Computed values

According to rev-vdW-DF2, RuO adsorbed on Ru(0001) precovered with 3.9 C per nm² (1.02 nm² cell) (remark: this method missed its lab check on clean surfaces; the search may have missed a lower arrangement of the layer) has an E_form (ref. Ru(s), H2O(g), H2(g)) of 1.19 eV and a weakening of adsorption relative to the clean surface (positive if weaker) of -0.03 eV.